DFT results

| crystal | system | method | remark | result |
|---|---|---|---|---|
| gaseous ZrH(NHMe)3⁻ | doublet, anion of: hydridotris(methylamido)zirconium | ωB97X-D3(BJ) | the ion is at best metastable | lowest Hirshfeld spin population on one methylamido ligand 0.06; highest Hirshfeld spin population on one methylamido ligand 0.08 |
| Si(100)-2×1 with the dangling bond of every dimer atom saturated by one Cl | etch step (*Si)2SiCl2 + HF(g) → (*Si)SiCl2F + *SiH (HF breaking the Si-Si back bond; once the site has reacted with 1 Cl2), simulation cell of 1.18 nm² | RPBE//r²SCAN+rVV10 | not checked against measurements; includes the strain of a crowded layer | initial-state adsorption energy Ead (negative for binding) 0.06 eV; reaction energy from separated reactants to product -1.29 eV; reaction energy at the most favourable site found (product relative to separated reactants) -1.43 eV |